Computed values

## orthorhombic RbKZnH4 (Cmcm)
r²SCAN with spin–orbit coupling results
valence spin splitting: 0.00 meV
valence spin splitting coefficient α: 0.00 eV Å
conduction spin splitting: 0.00 meV
conduction spin splitting coefficient α: 0.00 eV Å

## monoclinic AuAlSe2 (C2)
r²SCAN with spin–orbit coupling results
valence spin splitting: 64 meV
conduction spin splitting: 110 meV

## tetragonal AlAsS4 (P-42c)
r²SCAN with spin–orbit coupling results
valence spin splitting: 0.00 meV
conduction spin splitting: 0.00 meV

## triclinic Bi3VO7 (P-1)
r²SCAN with spin–orbit coupling results
valence spin splitting: 0.00 meV
valence spin splitting coefficient α: 0.00 eV Å
conduction spin splitting: 0.00 meV
conduction spin splitting coefficient α: 0.00 eV Å

## Ce(CO3)2 (I-42d)
r²SCAN with spin–orbit coupling results
valence spin splitting: 1 meV
conduction spin splitting: 83 meV

## trigonal GaPaSnO6 (P-31c)
r²SCAN with spin–orbit coupling results
valence spin splitting: 0.00 meV
valence spin splitting coefficient α: 0.00 eV Å
conduction spin splitting: 0.00 meV
conduction spin splitting coefficient α: 0.00 eV Å

## triclinic RaGa2GeS6 (P1)
r²SCAN with spin–orbit coupling results
valence spin splitting: 0.00 meV
conduction spin splitting: 5 meV

## C4H12AgNSe5 (Cc)
r²SCAN with spin–orbit coupling results
valence spin splitting: 16 meV
conduction spin splitting: 0.00 meV
conduction spin splitting coefficient α: 0.06 eV Å

## triclinic C8H6ClF3N2O4 (P-1)
r²SCAN with spin–orbit coupling results
valence spin splitting: 0.00 meV
valence spin splitting coefficient α: 0.00 eV Å
conduction spin splitting: 0.00 meV
conduction spin splitting coefficient α: 0.00 eV Å

## trigonal Mg2Al2Te2Se3 (P-3m1)
r²SCAN with spin–orbit coupling results
valence spin splitting: 0.00 meV
valence spin splitting coefficient α: 0.00 eV Å
conduction spin splitting: 0.00 meV
conduction spin splitting coefficient α: 0.00 eV Å

## Cu2S (R-3m)
r²SCAN with spin–orbit coupling results
valence spin splitting: 0.00 meV
valence spin splitting coefficient α: 0.00 eV Å
conduction spin splitting: 0.00 meV
conduction spin splitting coefficient α: 0.00 eV Å

## RbLiCrO4 (P31c)
r²SCAN with spin–orbit coupling results
valence spin splitting: 0.00 meV
conduction spin splitting: 0.00 meV

## triclinic C11H16N4O (P-1)
r²SCAN with spin–orbit coupling results
valence spin splitting: 0.00 meV
valence spin splitting coefficient α: 0.00 eV Å
conduction spin splitting: 0.00 meV
conduction spin splitting coefficient α: 0.00 eV Å

## monoclinic Li2SrCeCl8 (P2/m)
r²SCAN with spin–orbit coupling results
valence spin splitting: 0.00 meV
valence spin splitting coefficient α: 0.00 eV Å
conduction spin splitting: 0.00 meV
conduction spin splitting coefficient α: 0.00 eV Å

## orthorhombic copper antimony disulphide (Pnma)
r²SCAN with spin–orbit coupling results
valence spin splitting: 0.00 meV
valence spin splitting coefficient α: 0.00 eV Å
conduction spin splitting: 0.00 meV
conduction spin splitting coefficient α: 0.00 eV Å

## rhombohedral Ra2AsI (R-3m)
r²SCAN with spin–orbit coupling results
valence spin splitting: 0.00 meV
valence spin splitting coefficient α: 0.00 eV Å
conduction spin splitting: 0.00 meV
conduction spin splitting coefficient α: 0.00 eV Å